1. triclinic In3O5 (P1): DFT (r2SCAN) D_calc 6.63 g/cm^3, E_hull (compound itself excluded from the hull) 113 meV atom⁻¹, atomisation energy per atom 4.30 eV/atom
2. CdSb (R-3m): r2SCAN+D4 D_calc 5.92 g/cm^3, E_hull (compound itself excluded from the hull) 92 meV atom⁻¹, total density of states (TDOS) at EF 0.20 per eV per atom [observed: CdSb (Pbca): density = 6.92 g/cm³ (300 K)]
3. tetragonal Ti2Zn3Sn (I4/mmm): DFT (r2SCAN) D_calc 7.04 g/cm^3, E_hull (compound itself excluded from the hull) 25 meV atom⁻¹, atomisation energy per atom 3.11 eV/atom, total density of states (TDOS) at EF 0.48 per eV per atom
4. B1 strontium selenide: DFT (r2SCAN) D_calc 4.48 g/cm^3, E_hull (compound itself excluded from the hull) -511 meV atom⁻¹, atomisation energy per atom 4.54 eV/atom [observed: density = 4.54 g/cm³, cohesive energy = 776 kJ/mol (heats of formation)]
5. orthorhombic Mg2CrO4 (Pbcm): DFT (r2SCAN) D_calc 3.88 g/cm^3, E_hull (compound itself excluded from the hull) 244 meV atom⁻¹, atomisation energy per atom 5.03 eV/atom
6. orthorhombic LaAl4Si3 (Cmcm): DFT (PBEsol) D_calc 3.62 g/cm^3, total density of states (TDOS) at EF 0.41 per eV per atom
7. orthorhombic Nb6Si (Pmmn), no spin: DFT (r2SCAN) D_calc 7.71 g/cm^3, atomisation energy per atom 6.18 eV/atom, total density of states (TDOS) at EF 0.944 per eV per atom
8. calcite-type scandium borate: DFT (r2SCAN) D_calc 3.44 g/cm^3, E_hull (compound itself excluded from the hull) -18 meV atom⁻¹, atomisation energy per atom 7.02 eV/atom [observed: density = 3.45 g/cm³ (calcite type)]
9. tetragonal aluminum nitride (P4_2/mnm): DFT (r2SCAN) D_calc 3.14 g/cm^3, atomisation energy per atom 5.79 eV/atom [observed: AlN (P63mc): cohesive energy = 1113 kJ/mol (heats of formation); AlN (hexagonal, P63mc): density = 3.26 g/cm³ (theoretical)]
10. W4S9 (Amm2), no spin: r2SCAN+rVV10 D_calc 6.71 g/cm^3, atomisation energy per atom 5.45 eV/atom, total density of states (TDOS) at EF 0.104 per eV per atom
11. monoclinic Pt2ZrSe4 (P2_1/m): r2SCAN+rVV10 D_calc 8.60 g/cm^3, E_hull (compound itself excluded from the hull) 50 meV atom⁻¹, atomisation energy per atom 5.00 eV/atom, total density of states (TDOS) at EF 0.16 per eV per atom
12. Ag2CdGeTe4 (I-42m): r2SCAN+rVV10 D_calc 5.98 g/cm^3, E_hull (compound itself excluded from the hull) 12 meV atom⁻¹, atomisation energy per atom 2.88 eV/atom
13. orthorhombic YCoGe2 (Cmcm): DFT (r2SCAN) D_calc 6.95 g/cm^3, E_hull (compound itself excluded from the hull) 7 meV atom⁻¹, atomisation energy per atom 4.76 eV/atom, total density of states (TDOS) at EF 0.43 per eV per atom
14. triclinic InZrSbO6 (P-1): r2SCAN+rVV10 D_calc 6.60 g/cm^3, E_hull (compound itself excluded from the hull) 35 meV atom⁻¹, atomisation energy per atom 5.60 eV/atom
15. hexagonal In5BiSe (P6/mmm): r2SCAN+rVV10 D_calc 7.35 g/cm^3, E_hull (compound itself excluded from the hull) 216 meV atom⁻¹, atomisation energy per atom 2.62 eV/atom, total density of states (TDOS) at EF 0.39 per eV per atom
16. BiMoO4 (P-1): r2SCAN+rVV10 D_calc 7.37 g/cm^3, E_hull (compound itself excluded from the hull) 100 meV atom⁻¹, atomisation energy per atom 5.12 eV/atom
17. monoclinic GaZr3N5 (P2_1/c): DFT (r2SCAN) D_calc 5.74 g/cm^3, atomisation energy per atom 6.26 eV/atom
18. orthorhombic cobalt orthoborate (Pnnm): r2SCAN+U D_calc 4.66 g/cm^3, E_hull (compound itself excluded from the hull) 8 meV atom⁻¹
19. Zn2WO5 (P21/c): DFT (r2SCAN) D_calc 6.88 g/cm^3, E_hull (compound itself excluded from the hull) 98 meV atom⁻¹, atomisation energy per atom 5.06 eV/atom
20. orthorhombic FeCo2B (Pnma): DFT (r2SCAN) D_calc 8.05 g/cm^3, E_hull (compound itself excluded from the hull) 74 meV atom⁻¹, atomisation energy per atom 5.26 eV/atom, total density of states (TDOS) at EF 0.59 per eV per atom
21. monoclinic RhZrTe4 (C2/m): r2SCAN+rVV10 D_calc 7.12 g/cm^3, E_hull (compound itself excluded from the hull) 25 meV atom⁻¹, atomisation energy per atom 4.38 eV/atom, total density of states (TDOS) at EF 0.28 per eV per atom
22. ZnIn2SnO6 (Pcca): r2SCAN+rVV10 D_calc 6.89 g/cm^3, E_hull (compound itself excluded from the hull) 27 meV atom⁻¹, atomisation energy per atom 4.60 eV/atom
23. monoclinic PtSb2S4 (P2_1/m): r2SCAN+rVV10 D_calc 5.63 g/cm^3, E_hull (compound itself excluded from the hull) 136 meV atom⁻¹, atomisation energy per atom 3.68 eV/atom
24. tetragonal YFeCoB2 (I-4m2): DFT (r2SCAN) D_calc 6.23 g/cm^3, E_hull (compound itself excluded from the hull) 49 meV atom⁻¹, atomisation energy per atom 5.60 eV/atom, total density of states (TDOS) at EF 0.22 per eV per atom